Compound; Space group; Method; Density of states within about 0.2 eV of the Fermi level [states/eV per atom]; Shear modulus (Hill average) [GPa]; Young's modulus (Hill average) [GPa]; Elastic constant C11 [GPa]; Elastic constant C12 [GPa]; Elastic constant C44 [GPa]
cubic RuIr₇; Fm-3m, #225; BLYP; 1.029; 181.3; 450.4; 490.4; 191.7; 206.3